First-principles data

| compound | system | functional | remark | infrared band strength per cell for out-of-plane polarisation [km/mol] |
|---|---|---|---|---|
| (101) surface of α-cristobalite SiO$_{2}$ with 4.9 Q³ silanols/nm² | band of the bend of CH bonded to two C and Ru (mixed with the C-C stretch of CH bonded to two C and Ru; the 3rd highest in wavenumber of 5 such; 2 modes per cell) at the reacting site after the step O-H* + RuCp2 → O-Ru(C5H5)* + CpH, slab model with a cell area of 1.6 nm² | DFT (PBEsol) | not checked against measurements; the product may have lower forms | 2.7 |
| otherwise unpassivated Si(001)-2×1 surface | band of the antisymmetric Si-H stretch of SiH2 bonded to two Si (one mode per cell) at the reacting site before the step SiH2* → Si* + H2(g) (bridging the two atoms of one dimer (Si and Si)), slab model with a cell area of 2.4 nm² | rev-vdW-DF2 | not checked against measurements | 0.0 |